Calculated properties

## Ga3GePd4 in R3, #146, neutral interstitial B atom (B_{i}), supercell of 32 atoms
PBEsol results
average DOS within approximately ±0.4 eV of the Fermi level: 0.295 states/eV per atom